With r2SCAN+rVV10, we obtain for HfCl4 adsorbed on a full inhibitor layer of benzaldehyde (bound by benzaldehyde → C7H5O* + ½ H2; 2.5 per nm²) on bare Ru(0001) slab (cell footprint 1.57 nm²) (remark: the inhibitors move aside, over an unknown barrier) a shortest distance from the molecule's Cl to the surface's Ru of 2.61 Å, a shortest distance from the molecule's Hf to an inhibitor's O of 1.96 Å, a height of the precursor's Hf above the undisturbed layer's top heavy atom of -0.9 Å and a net Bader charge of the adsorbed molecule of -0.03 e.